crystal; system; functional; remark; result
amorphous SiO₂ surface carrying 4.1 × 10¹⁴ OH/cm²; "band of the antisymmetric Si-Cl stretch of Cl bonded to Si (mixed with the motion of the slab's own bonds; the higher in wavenumber of 2 such; one mode per cell) at the reacting site after the step O-H* + SiCl4 → O-SiCl3* + HCl, computational cell 1.5 nm² in area"; rev-vdW-DF2; "not checked against measurements; one small patch, and a learned potential made the glass; the product may have lower forms; less sure, as it couples to atoms that were held"; infrared intensity (per cell, field normal to the surface) 1.7 km/mol
Si(100)-p(2×2) (clean, buckled dimers); "band of the N-C stretch of CH3 bonded to N (mixed with the rock of CH3 bonded to N; N-C stretch of CH2 bonded to C and N; the higher in wavenumber of 2 such; one mode per cell) at the reacting site after the step Hf(NEtMe)4 → Hf(NEtMe)3* + NEtMe*, computational cell 1.2 nm² in area"; DFT (PBEsol); "not checked against measurements; the product may have lower forms; rough, from few k-points"; infrared intensity (per cell, summed over both in-plane directions) 40 km/mol